Calculated properties

According to r2SCAN+SOC, Cd2Cs2SnTe4 in C2/m, #12 has a ΔE_f of -0.8 eV per atom.

At the GGA-PBEsol level, PdS8SrV2 in P-3, #147 (remark: without LO-TO splitting) shows a top zone-centre optical mode of 522 cm^-1.

At the r2SCAN meta-GGA level, Hf2Lu2O5Se2 in I4/mmm, #139 shows a ΔE_f of -3.2 eV per atom.

According to GGA-PBEsol, BaSnZn in C2/m, #12 has a compression modulus of 38 GPa.

According to rVV10, At6Br3LaSc2 in Cm, #8 has a minimum optical phonon frequency ω_min at the Γ point (imaginary modes negative) of 22.94 cm^-1.

At the PET-OMat-S (machine-learned potential) level, MgZnO2 in P-3m1 shows an atomic volume of 10 A^3/atom.

According to HSE06 hybrid DFT, Sr4N2HBr in R-3m has an effective mass of electrons of 0.76 m₀.

According to GGA-PBEsol, CaIInO6 in P312, #149 (remark: without LO-TO splitting) has a top zone-centre optical mode of 678 cm^-1.

According to GGA-PBEsol, CsScSe2 in R-3m, #166 has a static dielectric constant ε_0 of 16.

At the GGA-PBEsol level, Al6As4GaSb3 in C2/m, #12 shows a ΔE_f of -0.1 eV per atom.

At the GGA-PBEsol level, ordered Hg0.2Zn0.8Te in I-4m2, #119 shows a minimum optical phonon frequency ω_min at the Γ point (imaginary modes negative) of 25.04 cm^-1.

At the DFT-LDA level, AlAs6In6Sb in R3m, #160 (on the lattice of In6AlP6Sb) shows a calculated band gap of 0.0 eV.